Rh3AsP (#24), (100)-plane biaxial strain: +0.8% by r²SCAN -> cell length a 4.773 Å, lattice constant b 4.860 Å, lattice parameter c 12.70 Å, crystallographic density D_x 9.346 g/cc, mean nearest-neighbour distance 2.362 Å, min. P–1NN distance 2.317 Å
Fe2Ni3Cu (P4/mmm) by PBEsol -> cell length a 2.481 Å, lattice parameter c 10.50 Å, crystallographic density D_x 9.030 g/cc, mean nearest-neighbour distance 2.465 Å
KNa2VO4 (#121) by HSE06 -> cell length a 5.718 Å, lattice parameter c 7.461 Å, crystallographic density D_x 2.723 g/cc, mean nearest-neighbour distance 1.991 Å, min. Na–1NN distance 2.296 Å, longest Na–X distance (X = first-shell neighbor) 2.296 Å
BaAu2Si2 (#69) by r²SCAN -> cell length a 6.452 Å, lattice constant b 6.455 Å, lattice parameter c 10.22 Å, crystallographic density D_x 9.164 g/cc, mean nearest-neighbour distance 2.728 Å, average nearest-neighbor distance around Ba (CN = 16) 3.441 Å
Mo2IrRh (P4/mmm) by r²SCAN -> cell length a 3.877 Å, lattice parameter c 3.889 Å, crystallographic density D_x 13.83 g/cc, mean nearest-neighbour distance 2.742 Å, min. Mo–1NN distance 2.742 Å, longest Mo–X distance (X = first-shell neighbor) 2.746 Å
CsKAuP (P21/m), at 2 GPa by r²SCAN -> cell length a 6.115 Å, lattice constant b 6.128 Å, lattice parameter c 6.591 Å, crystallographic density D_x 5.652 g/cc, mean nearest-neighbour distance 2.897 Å
Pd2Cl5F3 (#8), (001)-plane biaxial strain: -2.4% by r²SCAN -> cell length a 9.352 Å, lattice constant b 7.537 Å, lattice parameter c 7.084 Å, crystallographic density D_x 3.932 g/cc, mean nearest-neighbour distance 2.107 Å, min. Pd–1NN distance 1.868 Å
SnPtS4 (#164), under 1 GPa pressure by r2SCAN+D3(BJ) -> cell length a 3.591 Å, lattice parameter c 10.84 Å, crystallographic density D_x 6.060 g/cc, mean nearest-neighbour distance 2.471 Å, min. Sn–1NN distance 2.548 Å, longest Sn–X distance (X = first-shell neighbor) 2.548 Å
RuIrCuAl3 (#10) by PBEsol -> cell length a 5.054 Å, lattice constant b 4.074 Å, lattice parameter c 5.096 Å, crystallographic density D_x 7.534 g/cc, mean nearest-neighbour distance 2.503 Å, β (conventional cell) 113.1 degrees
Y3InO (#221) by r²SCAN -> cell length a 4.771 Å, crystallographic density D_x 6.077 g/cc, mean nearest-neighbour distance 2.583 Å, average nearest-neighbor distance around In (CN = 12) 3.374 Å
MnHgCl2 (#12) by PBEsol -> cell length a 6.152 Å, lattice constant b 3.569 Å, crystallographic density D_x 5.308 g/cc, mean nearest-neighbour distance 2.757 Å, β (conventional cell) 102.5 degrees, min. Mn–1NN distance 2.490 Å
CuBiHfS4 (#74) by r²SCAN -> cell length a 7.491 Å, lattice constant b 7.589 Å, lattice parameter c 10.90 Å, crystallographic density D_x 6.207 g/cc, mean nearest-neighbour distance 2.436 Å
CaSe2 (#15) by HSE06 -> cell length a 9.455 Å, lattice constant b 4.543 Å, lattice parameter c 8.466 Å, crystallographic density D_x 4.203 g/cc, mean nearest-neighbour distance 2.612 Å, average nearest-neighbor distance around Ca (CN = 8) 3.070 Å
LiAlSe2 (I-42d) by HSE06 -> cell length a 5.867 Å, lattice parameter c 10.78 Å, crystallographic density D_x 3.435 g/cc, mean nearest-neighbour distance 2.436 Å, average nearest-neighbor distance around Se (CN = 4) 2.476 Å
Al4NAs2Sb (I-42m), at 0.5 GPa by r²SCAN -> cell length a 5.492 Å, lattice parameter c 10.59 Å, crystallographic density D_x 4.092 g/cc, mean nearest-neighbour distance 2.162 Å
Ti2InB2 (#65) by r²SCAN -> cell length a 3.058 Å, lattice constant b 12.61 Å, lattice parameter c 3.273 Å, crystallographic density D_x 6.111 g/cc, mean nearest-neighbour distance 2.155 Å